WC (space group #187), randomly distributed substitutional N on C sites, c = 2.9/100 per lattice site, or 6% relative to C sites only
functional: PBEsol
g(E$_F$), electronic density of states per atom at the Fermi level: 0.11 states/(eV atom)

CaF2 (space group Fm-3m), interstitial Ni
functional: r²SCAN
remark: the guest may have taken a host atom's site
nickel Bader net charge at a total defect charge of -1: -0.44 e

wurtzite AlN (space group P63mc), C on N's site next to a vacancy of N, charge +3, spin 1/2, about Cs symmetry, nucleus: Al with 3 N at 1.88 to 1.89 Å and 1 C at 1.93 Å, 1.93 Å from the atom with the most spin
functional: HSE06
aluminum-27 nuclear quadrupole coupling eQV_zz/h: -3.77 MHz
nuclear quadrupole coupling asymmetry η: 0.12
site spin magnetisation (Voronoi-cell integration): 0.003 electrons
net s-electron spin within the atom's projector augmented-wave sphere: -0.003 electrons
l = 1 component of the spin population in the atom's PAW sphere: -0.004 electrons
d-orbital spin population in the atom's PAW sphere: 0.004 electrons

the aqueous cleavage of the Ge-Ge bond of GeH(GeH3)(SiH3)-GeH3 (a cluster model of SiGe) by water, 3 further explicit waters, in pure water, direct path with no adduct
functional: ωB97M-V/SMD//B3LYP-D4
remark: this method missed its lab check; a lower path may exist; ωB97M-V's barriers for Ge and SiGe are far above those from measured etch rates
Gibbs free energy barrier at 25 °C (largest rise from the reactants or any preceding minimum): 174.7 kJ/mol
lg(k/s⁻¹) per bond from Eyring theory in pure H2O at 25 °C: -17.8